Simulation summary

Q: What does HSE06 give for a pair made of a niobium dopant on a zirconium site and a calcium dopant on a zirconium site in monoclinic ZrO₂ (No. 14) (lowest-energy structure taken separately for each charge) (remark: the pair may not be bound; the supercell may bias an open shell's anisotropy; not checked against measurements)?
A: The Fermi level above EV at which the stable charge state changes between -2 and -3, for a hydrostatic volume change of -1.5% is 4.991 eV, the Fermi level above EV at which the stable charge state changes between -2 and -3, for a hydrostatic volume change of +1.5% is 4.829 eV, the CTL (-2/-3) referenced to the valence band edge, -2% in-plane biaxial strain on (001) is 5.126 eV, the CTL (-2/-3) referenced to the valence band edge, +2% in-plane biaxial strain on (001) is 4.737 eV, the ε(-2/-3) − E_VBM under [100] uniaxial stress at -1% strain is 4.955 eV and the ε(-2/-3) − E_VBM under [100] uniaxial stress at +1% strain is 4.847 eV.

Q: What does r²SCAN on HSE06 geometries give for a cadmium dopant on an aluminum site in α-Al₂O₃ (charge +1, spin 1, about C3 symmetry, nucleus: Al with 6 O at 1.84 to 2.01 Å, 2.01 Å from the atom with the most spin)?
A: The ²⁷Al quadrupolar coupling constant is 4.43 MHz and the ∫(ρ↑ − ρ↓) dV over the atom's Voronoi cell is -0.006 electrons.